- orthorhombic TiNiCu₄Al₂ in Pmmm, neutral nickel antisite on the aluminum site (Ni_Al) (next to 2 Al, 8 Cu and 2 Ti), 32-atom cell, chemical potentials of the pure elements: DFT (PBEsol) formation enthalpy -0.06 eV
- HfZrO4 in I41md, Bi substituting for Hf, 1 in 4: DFT (LDA) net magnetic moment of the simulation cell (spin only) 0.999 Bohr magnetons, maximum atom-resolved spin moment 0.172 Bohr magnetons
- In8AlGaP4Sb6 in C2: hybrid DFT (HSE06) calculated energy band gap 0.47 eV
- orthorhombic FeCu₄Se₂S₂ in Fmm2: DFT (PBEsol) V/N 17.4 A^3/atom
- zinc aluminate spinel in Fd3̄m, ruthenium substitutional on zinc (Ru_Zn), 1 of 4 replaced: DFT (PBEsol) substitution energy E_sub 5.76 eV
- tetragonal LaHfRh₂ in P4/mmm: DFT (PBEsol) lowest zone-center optical phonon frequency (negative if imaginary) 59.98 cm⁻¹
- hexagonal Nb₂RuAl₃ in P6₃/mmc, (101̄0) surface, 13.4 Å thick film: optB88-vdW vacuum work function 3.95 eV
- triclinic Cd₃Zn₃S₄Se₂ in P1, neutral selenium antisite on the sulfur site (Se_S) (site 1 of 2), 36-atom cell, chemical potentials of the pure elements: PBEsol+D3 (remark: doubtful: it includes the strain energy of another functional's geometry) formation enthalpy 0.35 eV
- monoclinic Mg₂NiBr₆ in C2/m, chlorine substitutional on bromine (Cl_Br) (next to 2 Mg and 1 Ni), 1 of 18 replaced: DFT (LDA) net magnetic moment of the simulation cell (spin only) 6 Bohr magnetons, maximum atom-resolved spin moment 1.341 Bohr magnetons
- monoclinic NiAu₂Sn₄ in C2/m, (001) surface, 5.8 Å thick film: hybrid DFT (HSE06) (remark: doubtful) DOS within ~0.2 eV of E_F 0.373 states/eV per atom
- tetragonal LaZrSi in P4/nmm, (100) surface, 8.5 Å thick film: hybrid DFT (HSE06) DOS within ~0.2 eV of E_F 0.605 states/eV per atom
- tetragonal W₈Mo in I4/mmm: hybrid DFT (HSE06) DOS within ~0.4 eV of E_F 0.378 states/eV per atom
- 2H-niobium(IV) sulfide, carbon substitutional on sulfur (C_S), 1 of 16 replaced: BEEF-vdW DOS within ~0.4 eV of E_F 0.554 states/eV per atom
- β-RbCO₂, (010) surface, 5.6 Å thick film: r²SCAN+D3(BJ) vacuum work function 3.61 eV
- trigonal IrCo₄Pt in P3̄m1, (101̄0) surface, 11.3 Å thick film: hybrid DFT (HSE06) vacuum work function 4.61 eV
- tetragonal AuNi₅Te₈ in I4̄m2: LAK DOS within ~0.4 eV of E_F 0.573 states/eV per atom